Computed values

Crystal & Space group & Case & Theory & Remark & Result & measured \\
\hline
NaAgS & Cmme & - & TM & doubtful: it relaxed to a cell whose proportions differ from the given one's by over 8% & heat of formation -0.56 eV atom⁻¹ & - \\
LuMo$_5$ & P4/mmm & uniaxial [100] strain of -1% & HSE06 & without LO-TO splitting & highest phonon wavenumber at q = 0 (without LO–TO splitting) 278 cm^-1 & - \\
In6As5N & P31m & - & BEEF-vdW & without LO-TO splitting & highest phonon wavenumber at q = 0 (without LO–TO splitting) 440 cm^-1 & - \\
KCl & - & - & PET-OMAD-S (machine-learned potential) & - & bulk elastic modulus 18 GPa & bulk modulus 17 GPa (sylvite, 298 K) \\
Na2MgHgF6 & R3 & -0.5% uniaxial strain along [1-100] & G0W0+BSE & - & exciton binding energy (lowest direct state) 1.797 eV; energy of the first bright exciton 4.974 eV; BSE refractive index at 589 nm 1.523 & - \\
Zn2SiGeSb4 & I-4 & - & PBEsol & - & bulk elastic modulus 55 GPa & - \\
Ac$_4$N$_2$O$_2$BrCl & Cm & - & r2SCAN & - & max. Γ phonon freq. (computed cell) 504.9 cm^-1; mixing energy relative to Ac$_2$NOCl and Ac$_2$NOBr in the P3m1 structure 3.771 meV per atom & - \\
Pb2SeTe & P4/nmm & - & HISS & - & min. optical phonon freq. at Γ (imag. as negative) -47.40 cm^-1 & - \\
RuCo$_2$Ni$_2$ & R$\bar{3}$m & - & SCAN+rVV10 & - & magnetization M 1.00 μB/atom & - \\
Si3C & P-3m1 & +1% uniaxial strain along [11-20] & PBEsol & without LO-TO splitting & highest phonon wavenumber at q = 0 (without LO–TO splitting) 732 cm^-1 & - \\
MgHfF$_6$ & Fm$\bar{3}$m & - & SevenNet-l3i5 (machine-learned potential) & - & cell volume per atom 16.1 Å³/atom & - \\
KAgF$_6$ & R$\bar{3}$m & at p = 4.5 GPa & r2SCAN & - & a 7.261 Å; c-axis length 6.864 Å; calculated density 4.148 g/cc; average nearest-neighbor distance 1.983 Å; shortest center-to-vertex distance in the Ag coordination polyhedron 1.882 Å; first-shell Ag bond distance (max.) 1.882 Å & - \\
TiPd$_4$ & I4/m & - & PBEsol & without LO-TO splitting & highest phonon wavenumber at q = 0 (without LO–TO splitting) 200 cm^-1 & - \\
LaAg$_4$In & F$\bar{4}$3m & - & PBEsol & - & arithmetic mean of the Voigt and Reuss shear moduli 37.26 GPa; VRH-averaged elastic modulus E 98.46 GPa; single-crystal elastic constant C11 128.2 GPa; single-crystal elastic constant C12 73.53 GPa; single-crystal elastic constant C44 45.83 GPa; ν (Hill average) 0.321 & - \\
RhPd & P$\bar{6}$m2 & - & r2SCAN & doubtful: a missing or small moment may come from starting with too little spin, or none & cell volume per atom 14.4 Å³/atom & - \\
Zr$_2$Ti$_2$GeSi & P4mm & - & HISS & - & cell volume per atom 17.7 Å³/atom & - \\